{"formula": "tetragonal MnCu", "sg": "P4/mmm, No. 123", "xc": "PBEsol", "ρ_calc [g cm⁻³]": 8.381, "average nearest-neighbor distance ⟨dNN⟩ [Å]": 2.483, "a-axis lattice constant [Å]": 2.483, "c-axis length [Å]": 3.809, "mean bond length between the Cu site and its 12 nearest neighbours [Å]": 2.554}
{"formula": "rhombohedral Cd4ZnS4Se", "sg": "R3m, No. 160", "case": "(0001) biaxial strain, ε = +1.2%", "xc": "rev-vdW-DF2", "V/N [A^3/atom]": 25.8}
{"formula": "orthorhombic La2CoAg3Si4", "sg": "C222, No. 21", "xc": "r2SCAN", "remark": "not the ground state", "ρ_calc [g cm⁻³]": 6.776, "average nearest-neighbor distance ⟨dNN⟩ [Å]": 2.608, "a-axis lattice constant [Å]": 6.043, "lattice constant b [Å]": 10.38, "c-axis length [Å]": 6.040, "mean nearest-neighbour (NN) distance of silver for a coordination number of 4 [Å]": 2.595}
{"formula": "monoclinic Cd6SeSTe4", "sg": "C2, No. 5", "xc": "r2SCAN", "V/N [A^3/atom]": 28.9}
{"formula": "tetragonal Fe2PdPt", "sg": "I-4m2, No. 119", "xc": "HSE06", "calculated Eg [eV]": 0.00}
{"formula": "tetragonal Sr4Ir4AlCdSi2", "sg": "I4mm, No. 107", "xc": "PET-OMat-S (machine-learned potential)", "C44 [GPa]": 21.06, "ν_VRH": 0.198, "vL (polycrystal) [km/s]": 3.369, "speed of sound (shear waves, polycrystal) [km/s]": 2.068, "ΘD (elastic) [K]": 235.0}
{"formula": "tetragonal MgIn2GeN4", "sg": "I-42m, No. 121", "xc": "PBEsol", "C13 [GPa]": 122.6, "C33 [GPa]": 175.6, "C44 [GPa]": 100.4, "ν_VRH": 0.303, "vL (polycrystal) [km/s]": 6.273, "speed of sound (shear waves, polycrystal) [km/s]": 3.337}
{"formula": "trigonal Nb4Ru2Mo3", "sg": "P-3m1, No. 164", "xc": "MACE-MPA-0 (machine-learned potential)", "bulk modulus B0 [GPa]": 267}
{"formula": "Mg3ZnO4", "sg": "Cmmm", "case": "-1% biaxial strain in the (001) plane", "xc": "B3LYP", "calculated Eg [eV]": 5.83}
{"formula": "orthorhombic HfMoZrCN2", "sg": "Cmcm, No. 63", "xc": "r2SCAN", "density of states N(E) averaged over approximately EF ± 0.4 eV [states/eV per atom]": 0.534, "highest zone-center phonon frequency of the computed cell [cm^-1]": 638.1}
{"formula": "tetragonal Cu4S3O", "sg": "I-42m, No. 121", "xc": "MACE-MPA-0 (machine-learned potential)", "Hill shear modulus [GPa]": 7.59, "Hill-averaged Young's modulus [GPa]": 21.96, "highest zone-center phonon frequency of the computed cell [cm^-1]": 344.9, "enthalpy of mixing ΔH_mix from the P42/mmc end members CuO and CuS [meV atom⁻¹]": 44.10, "ν_VRH": 0.447}
{"formula": "hexagonal Na2AgAuSe2", "sg": "P-6m2, No. 187", "xc": "HSE06", "density of states N(E) averaged over approximately EF ± 0.2 eV [states/eV per atom]": 0.026}
{"formula": "AgAlS2", "sg": "R-3m", "case": "+2% biaxial strain in the (0001) plane", "xc": "DD-RSH-CAM", "calculated lowest direct bandgap [eV]": 3.567, "expt.": "unstrained AgAlS2 (chalcopyrite, I-42d): band gap 3.13 eV"}
{"formula": "tetragonal BeCdSe2", "sg": "P-4m2, No. 115", "xc": "PBEsol", "εs": 10.1}
{"formula": "trigonal TiMn2O6", "sg": "P-31m, No. 162", "xc": "r2SCAN", "remark": "not the ground state", "directional harmonic mean hole mass ⟨1/mh*⟩⁻¹ [m0]": 1.282, "maximum spin magnetic moment on a single atom [Bohr magnetons]": 2.580}
{"formula": "tetragonal Ta2Al", "sg": "I4/mmm, No. 139", "xc": "rev-vdW-DF2", "lowest zone-center optical phonon frequency (negative if imaginary) [cm^-1]": 144.1}
{"formula": "tetragonal Cs2Mg2AsSb", "sg": "P4mm, No. 99", "xc": "DD-r2SCANH", "calculated Eg [eV]": 1.87}
{"formula": "tetragonal SrHfAu2", "sg": "P4/mmm, No. 123", "case": "constrained to the SrHfPd2 lattice", "xc": "r2SCAN", "lowest zone-center optical phonon frequency (negative if imaginary) [cm^-1]": 75.45}
{"formula": "Fe3Pt2Ni", "sg": "P4/mmm", "xc": "optPBE-vdW", "density of states N(E) averaged over approximately EF ± 0.4 eV [states/eV per atom]": 0.865, "spin polarization near EF [%]": -48.41, "maximum spin magnetic moment on a single atom [Bohr magnetons]": 2.850}
{"formula": "rhombohedral ordered Ca0.5Sr0.5F", "sg": "R-3m, No. 166", "xc": "PET-MAD-S 1.6 (machine-learned potential)", "bulk modulus B0 [GPa]": 46}
{"formula": "GeSc2STe3", "sg": "R3m", "case": "-0.5% biaxial strain in the (0001) plane", "xc": "r2SCAN", "density of states N(E) averaged over approximately EF ± 0.2 eV [states/eV per atom]": 0.241}
{"formula": "trigonal Be3MgS3Se", "sg": "P3m1, No. 156", "xc": "PBEsol", "remark": "without LO-TO splitting", "highest optical phonon frequency at Γ [cm^-1]": 629}
{"formula": "rhombohedral WNbS2Se2", "sg": "R3m, No. 160", "xc": "r2SCAN+rVV10", "ΔHf [eV/atom]": -0.95}
{"formula": "rhombohedral FrIrF6", "sg": "R-3, No. 148", "xc": "r2SCAN+rVV10", "maximum spin magnetic moment on a single atom [Bohr magnetons]": 1.066}
{"formula": "tetragonal Y3PdMg2", "sg": "P4/mmm, No. 123", "xc": "PET-OMat-S (machine-learned potential)", "C44 [GPa]": 26.99, "ν_VRH": 0.317, "vL (polycrystal) [km/s]": 4.099, "speed of sound (shear waves, polycrystal) [km/s]": 2.122, "ΘD (elastic) [K]": 240.9}
{"formula": "tetragonal Pd2NiAl3", "sg": "P4/mmm, No. 123", "xc": "r2SCAN", "a-axis lattice constant [Å]": 2.971, "c-axis length [Å]": 9.110, "ρ_calc [g cm⁻³]": 7.280, "average nearest-neighbor distance ⟨dNN⟩ [Å]": 2.571}
{"formula": "wolframite-type ScNbO4", "sg": "P2/c", "case": "+3% biaxial strain in the (001) plane", "xc": "PBEsol", "lowest zone-center optical phonon frequency (negative if imaginary) [cm^-1]": 124.3, "⟨ε∞⟩": 5.425, "directionally averaged long-wavelength refractive index": 2.329}
{"formula": "rhombohedral Ba2Mg3Ge", "sg": "R-3m, No. 166", "xc": "WC", "density of states N(E) averaged over approximately EF ± 0.2 eV [states/eV per atom]": 0.693}
{"formula": "2H-molybdenum(IV) telluride", "xc": "PBEsol+DMFT", "largest screened d-shell local moment in the paramagnetic phase [Bohr magnetons]": 0.061, "max. instantaneous d moment [Bohr magnetons]": 1.785}
{"formula": "monoclinic HgTl2PbCl4", "sg": "C2/m, No. 12", "xc": "HSE06", "calculated lowest direct bandgap [eV]": 3.217}
{"formula": "monoclinic zinc metaborate (ZnB2O4)", "sg": "C2/c, No. 15", "xc": "r2SCAN", "a-axis lattice constant [Å]": 9.250, "lattice constant b [Å]": 5.736, "c-axis length [Å]": 4.398, "ρ_calc [g cm⁻³]": 4.472, "average nearest-neighbor distance ⟨dNN⟩ [Å]": 1.541, "lattice angle β of the conventional cell [°]": 106.0, "expt.": "ZnB2O4 (phase not stated): density 4.2 g/cm³ (single crystal)"}
{"formula": "rhombohedral ordered SnS0.25Te0.75", "sg": "R-3m, No. 166", "case": "uniaxially strained by -1% along [11-20]", "xc": "r2SCAN", "remark": "without LO-TO splitting", "highest optical phonon frequency at Γ [cm^-1]": 182}